Calculated properties

crystal & space group & system & functional & result \\
\hline
PtSn$_{2}$S$_{6}$ & C2/m, no. 12 & nanosheet, 1 layer & rVV10 & calculated smallest direct gap 1.770 eV \\
Bi$_{2}$Se$_{2}$Te & Immm, no. 71 & (100) surface, 10.6 Å film & rev-vdW-DF2 & electron affinity 4.72 eV \\
Ga$_{2}$Ti$_{3}$N & P4$_{1}$32, no. 213 & S substitutional on N, 1 in 4 & hybrid DFT (HSE06) & density of states within about 0.4 eV of the Fermi level 0.404 states/eV per atom \\
Al$_{3}$Zn$_{9}$Mo$_{2}$ & P$\bar{3}$m1, no. 164 & neutral Mo vacancy, 42-atom cell, from the pure elements & PET-OMat-S (machine-learned potential) & defect formation energy 2.40 eV \\